Simulation summary

[r²SCAN+rVV10] a shorted capacitor of wurtzite Al0.75Sc0.25N (0001) between Ta-ended TaC(111) electrodes, 8 cation planes thick, ordered alloy with zigzag chains of the rarer cation, rock-salt TaC strained to fit the film, abrupt single-domain model, at the interface that the polarization points away from (remark: not checked against measurements): areal density of Al(film)–Ta(electrode) contacts = 25.1 per nm², shortest distance from a film aluminum atom to an electrode tantalum atom = 3.21 angstrom, average length of interfacial contacts between Al atoms of the film and Ta atoms of the electrode = 3.23 angstrom